Task: estimate the PET-MAD-S 1.6+D3(BJ) (machine-learned potential) result for rhombohedral As2 Na4 Zn1 in R-3m (remark: without LO-TO splitting).
Answer: highest optical phonon frequency at Γ 346 cm-1

Q: What does CHGNet 0.3.0 (machine-learned potential) give for rhombohedral Co1 Ni3 O8 Sr1 in R-3m (remark: without LO-TO splitting)?
A: The highest optical phonon frequency at Γ is 574 cm-1.

Q: What does PET-OMat-S (machine-learned potential) give for monoclinic Cd3 S1 Se3 Sn2 Te1 in Cm (remark: without LO-TO splitting)?
A: The highest optical phonon frequency at Γ is 266 cm-1.

Task: estimate the PET-OMAD-S (machine-learned potential) result for hexagonal C2 Cd1 Si1 Ti4 in P-6m2 (remark: without LO-TO splitting).
Answer: highest optical phonon frequency at Γ 658 cm-1

Task: estimate the SevenNet-l3i5 (machine-learned potential) result for tetragonal La2 Mn3 Si4 Zn1 in P-4m2 (remark: without LO-TO splitting).
Answer: highest optical phonon frequency at Γ 342 cm-1

Q: What does PBEsol give for trigonal Ca3 Li2 Mg2 P4 in P-3m1 (remark: without LO-TO splitting)?
A: The highest optical phonon frequency at Γ is 473 cm-1.

Task: estimate the r2SCAN result for V2CrMn3 in R-3m (remark: without LO-TO splitting).
Answer: highest optical phonon frequency at Γ 414 cm-1

Q: What does PBEsol give for tetragonal Pb4 S1 Se2 Te1 in I-42m (remark: without LO-TO splitting)?
A: The highest optical phonon frequency at Γ is 168 cm-1.

Task: estimate the PET-OMat-S (machine-learned potential) result for monoclinic Cu2 S1 Se3 Si1 Zn1 in Cm (remark: without LO-TO splitting).
Answer: highest optical phonon frequency at Γ 432 cm-1

Task: estimate the PET-MAD-S 1.6+D3(BJ) (machine-learned potential) result for monoclinic C20H18 in C2 (remark: without LO-TO splitting).
Answer: highest optical phonon frequency at Γ 3176 cm-1

Task: estimate the PET-OMat-S (machine-learned potential) result for monoclinic Al3 Co1 Cu2 Li1 Sc1 Ti1 in Pm (remark: without LO-TO splitting).
Answer: highest optical phonon frequency at Γ 388 cm-1

Q: What does r2SCAN give for HfOS in P213 (remark: without LO-TO splitting)?
A: The highest optical phonon frequency at Γ is 597 cm-1.